Calculated properties

A C substitutional on B complexed with the N vacancy in hexagonal BN (at the measured lattice, charge -1, spin 1/2, about C1 symmetry, nucleus: B with 3 N at 1.46 to 1.56 Å, 3.03 Å from the atom with the most spin) was studied in r2SCAN on HSE06 geometries (remark: this charge is never the stable one; in a test radical the isotropic part was over 25% off the all-electron value), where its isotropic ¹¹B hyperfine coupling constant equals 0.00 MHz and its b(¹¹B) (A∥ = a + 2b) equals 0.99 MHz.